Simulation summary

| Crystal | Symmetry | System | Functional | Remark | Result |
|---|---|---|---|---|---|
| Hägg carbide χ-Fe5C2 | - | (001) slab, 7.3 Å film | DFT-r2SCAN | doubtful | E_surf 2.37 J m-2 |
| GaAl5 | P-6m2 | (11-20) surface, 8.5 Å film | optB88-vdW | doubtful | DOS within ~0.2 eV of E_F 0.363 states/eV per atom |
| BaZrO3 (barium zirconate) | I4/mcm | hydrogen substituting for oxygen (H_O) (6-fold site), 1 in 24 | DFT-PBEsol | - | energy of substitution 5.34 eV |
| Ga2 Ge1 S1 | I-42d | (110) slab, 11.9 Å film | DFT-r2SCAN | - | calculated smallest direct gap 1.230 eV |